{"compound": "CaGeP2O8", "space_group": "C2/m", "method": "MACE-MPA-0 (machine-learned potential)", "heat of formation [eV/atom]": -2.5}
{"compound": "TiCr5", "space_group": "C2/m", "system": "-2.4% biaxial strain in the (010) plane", "method": "HSE06 hybrid DFT", "calculated bandgap [eV]": 0.0}
{"compound": "KAgGa2S4", "space_group": "I-42m", "method": "GGA-PBEsol", "heat of formation [eV/atom]": -0.7}
{"compound": "PdNiSn2", "space_group": "P4/mmm", "method": "GGA-PBEsol", "near-Fermi-level density of states (DOS, window half-width ≈ 0.2 eV) [states/eV per atom]": 0.516, "average Fermi velocity [10⁵ m/s]": 6.272, "GH [GPa]": 9.75, "VRH Young's modulus [GPa]": 28.48, "C11 [GPa]": 146.1, "C12 [GPa]": 106.4}
{"compound": "SrZnIn2Sn", "space_group": "I4mm", "method": "GGA-PBEsol", "remark": "without LO-TO splitting", "highest Γ-point phonon frequency [cm^-1]": 198}
{"compound": "ScZrTaO6", "space_group": "P4_2nm", "system": "-2.4% biaxial strain in the (001) plane", "method": "HSE06 hybrid DFT", "remark": "without LO-TO splitting", "highest Γ-point phonon frequency [cm^-1]": 879}
{"compound": "coesite (SiO2)", "space_group": "C2/c", "method": "r2SCAN meta-GGA", "average distance from Si to its 4 nearest neighbors [angstrom]": 1.615}
{"compound": "Al2PSb", "space_group": "P3m1", "system": "at 2 GPa", "method": "PBE0", "calculated bandgap [eV]": 1.6}
{"compound": "ZrVRu2", "space_group": "P4/mmm", "method": "GGA-PBEsol", "isotropic aggregate VP [km/s]": 5.931, "aggregate shear-wave velocity VS [km/s]": 2.979, "Debye temperature derived from elastic moduli [K]": 403.1}
{"compound": "P4SeS", "space_group": "P-1", "method": "rVV10", "heat of formation [eV/atom]": 0.0}
{"compound": "BaCaAu2Ag2", "space_group": "P-3m1", "system": "at 2 GPa", "method": "r2SCAN meta-GGA", "remark": "without LO-TO splitting", "highest Γ-point phonon frequency [cm^-1]": 186}
{"compound": "Sr2MgSb2", "space_group": "Cmc2_1", "system": "-0.8% uniaxial strain along [001]", "method": "GGA-PBEsol", "remark": "without LO-TO splitting", "highest Γ-point phonon frequency [cm^-1]": 253}